DFT results

MgZnO2 (space group R3m), (11-20) surface, 9.7 Å film by r²SCAN → electron affinity 3.28 eV
orthorhombic TiSnS4 (titanium tin sulfide) (space group Imma, orthorhombic) by GGA-PBE → mean atomic volume 22.5 A^3/atom
hexagonal InAl3C3 (indium aluminum carbide) (space group P-6m2, hexagonal), point defect As_C (4-fold site), 1/12 substitution by LDA → average DOS within approximately ±0.4 eV of the Fermi level 0.242 states/eV per atom
KMnFeAs2 (space group Cmme) by PET-OMat-S (machine-learned potential) → isotropic shear modulus μ (Hill approximation) 18.81 GPa, Young's modulus E in the Hill approximation 45.53 GPa
chalcopyrite ZnGeAs2, point defect S_As, 1/16 substitution by GGA-PBE (remark: doubtful) → energy of substitution 0.08 eV
rhombohedral TlGaTeS (space group R3m, rhombohedral), nanosheet, layer count 4 by PBEsol+D3(BJ)-ATM → electronic density of states at the Fermi level N(E_F) 0.250 states/eV per atom
C11b MoGe2, (001) face, 12.3-Å-thick slab by PBE+rVV10L → work function Φ 4.42 eV
BiSbTe3 (space group P21/m), sheet, 1 layer by PBE+D3(BJ) → electron affinity 4.24 eV
trigonal CoNi2Si6 (cobalt nickel silicide) (space group P-3m1, trigonal), point defect Cu_Ni, 25% Cu doping by revPBE → average DOS within approximately ±0.4 eV of the Fermi level 0.241 states/eV per atom
perovskite KMgF3, point defect Cu_Mg, 12.5% Cu doping by GGA-PBE → theoretical largest energy gap near the Fermi level 4.549 eV, theoretical highest occupied to lowest unoccupied eigenvalue gap 0.000 eV
trigonal TiNbAlC (titanium niobium aluminum carbide) (space group P-3m1, trigonal), point defect Zr_Nb, 25% Zr doping by rSCAN → average DOS within approximately ±0.4 eV of the Fermi level 0.333 states/eV per atom
ordered In0.75Ga0.25S, nanosheet by RPBE (remark: doubtful) → ionization energy 6.36 eV
monoclinic PbSi5 (lead silicide) (space group C2/m, monoclinic), (110) face, 7.8-Å-thick slab by GGA-PBEsol → surface energy γ 0.99 J m-2
WMo (space group Cmmm), (010) surface, 4.5 Å film by GGA-PBE → surface energy γ 2.89 J m-2
orthorhombic CoPtGeSi (space group Pmc21, orthorhombic) by r²SCAN → unit-cell parameter a 3.447 angstrom, b 6.067 angstrom, c 5.327 angstrom, mass per unit volume 10.57 g/cm3, average nearest-neighbor distance 2.309 angstrom, minimum interatomic distance 2.281 angstrom
orthorhombic Cd2SnO4 (cadmium tin oxide) (space group Pbam, orthorhombic), (010) face, 14.9-Å-thick slab by GGA-PBEsol → ionization energy 5.94 eV
trigonal Al2InGa3N6 (aluminum indium gallium nitride) (space group P31m, trigonal) by AM05 → theoretical electronic band gap 2.20 eV
spinel CdAl2S4 (space group Fd-3m, cubic), point defect As_S, 12.5% As doping by LDA (remark: doubtful) → total spin magnetic moment of the cell 0.145 μ_B, maximum atom-resolved spin moment 0.031 μ_B
ordered BiSbS1.5Te1.5, neutral point defect V_Te (site 1 of 3) in a sheet, supercell of 20 atoms by optB88-vdW (remark: doubtful) → ionization energy 5.86 eV
hexagonal KCoNiIn9 intermetallic (space group P-6m2, hexagonal) by MACE-MPA-0 (machine-learned potential) → isotropic shear modulus μ (Hill approximation) 17.87 GPa, Young's modulus E in the Hill approximation 46.73 GPa, highest zone-center phonon frequency of the computed cell 212.2 cm⁻¹, ΔE_mix vs. P6/mmm KCo2In9 and P6/mmm KNi2In9 -0.296 meV/atom, Poisson's ratio from the Hill-averaged bulk and shear moduli 0.308, isotropic aggregate V_P 3.107 km s⁻¹
rutile-type WO2, (100) face, 12.3-Å-thick slab by LDA → average nearest-neighbor distance 1.930 angstrom, film thickness measured between the outermost atomic centers 12.45 angstrom, minimum interatomic distance 1.868 angstrom
HfB2 (space group P-3m1), Y substituting for Hf, 1 in 18 by r²SCAN → average DOS within approximately ±0.4 eV of the Fermi level 0.068 states/eV per atom
δ-Al3Ni2, (10-10) face, 3.5-Å-thick slab by GGA-PBE → surface energy γ 2.11 J m-2
ε-Ti2N (space group P42/mnm, tetragonal), (001) face, 9.1-Å-thick slab by r²SCAN → work function Φ 3.13 eV
GaBSb2 (space group R3m), Ge substituting for Ga, 25% Ge by GGA-PBEsol → average DOS within approximately ±0.4 eV of the Fermi level 0.204 states/eV per atom
monoclinic ordered Hf0.5Zr0.5S2 (space group C2/m, monoclinic), nanosheet, layer count 2 by r²SCAN+rVV10 → theoretical electronic band gap 1.35 eV
corundum V2O3 (space group R-3c, rhombohedral), (0001) face, 9.5-Å-thick slab by PBEsol+U (remark: doubtful) → work function Φ 2.88 eV [measured: V2O3 (R-3c): work function = 4.9 eV (photoemission spectroscopy)]
rocksalt HfN (space group Fm-3m, cubic), (110) face, 8.0-Å-thick slab by GGA-PBE → surface energy γ 2.68 J m-2
C49 HfSi2, (001) face, 7.3-Å-thick slab by GGA-PBEsol → average nearest-neighbor distance 2.508 angstrom, film thickness measured between the outermost atomic centers 5.690 angstrom, minimum interatomic distance 2.384 angstrom
B2 LiMg by PET-OMat-S (machine-learned potential) → bulk modulus B_0 25 GPa
PdIrGe (space group Pm) by PET-OMat-S (machine-learned potential) → bulk modulus B_0 180 GPa
orthorhombic Ru3Ir intermetallic (space group Imm2, orthorhombic), (100) face, 5.4-Å-thick slab by GGA-PBE (remark: doubtful: it includes the strain energy of another functional's geometry) → surface energy γ 3.42 J m-2